First-principles data

| crystal | symmetry | system | theory | ΔE_sub [eV] |
|---|---|---|---|---|
| AgIn3 | Pm-3m | Mg substituting for In (10-fold site), 1 in 18 | PET-OMat-S (machine-learned potential) | -0.18 |
| YSi₃ | No. 139 | Gd_Y (site 1 of 2), 1 in 8 | PET-OMat-S (machine-learned potential) | -0.11 |